Simulation summary

Crystal, Space group, Method, Remark, Energy of mixing from Pb4MgS5 and Pb4MgSe5 in the I4 structure [meV/atom]
Pb4MgSe3S2, P1, HSE, doubtful: it includes the strain energy of another functional's geometry, 1.023
Pb4MgSeS4, I4/m, r²SCAN, -, 4.012